1. PbCd2SSe2 in Imm2, no. 44: PBE mass density 5.398 g/cm3, average nearest-neighbor distance 2.662 Å, unit-cell parameter a 4.454 Å, unit cell dimension b 13.44 Å, lattice parameter c 6.392 Å, ⟨d⟩ from the Pb site to its 4 NNs 2.922 Å
2. RbInSiO4 in P63: PBE mass density 3.859 g/cm3, average nearest-neighbor distance 1.903 Å, unit-cell parameter a 5.547 Å, lattice parameter c 9.443 Å, ⟨d⟩ from the In site to its 4 NNs 2.053 Å
3. PbBr2 in P-3m1, no. 164: rev-vdW-DF2 mass density 5.753 g/cm3, average nearest-neighbor distance 3.058 Å, unit-cell parameter a 4.414 Å, lattice parameter c 6.278 Å, ⟨d⟩ from the Br site to its 3 NNs 3.058 Å [observed: PbBr2 (Pnma): density 6.66 g/cm³]
4. Ga2PAs in Ima2: PBEsol mass density 4.774 g/cm3, average nearest-neighbor distance 2.381 Å, unit-cell parameter a 7.844 Å, unit cell dimension b 7.846 Å, lattice parameter c 11.09 Å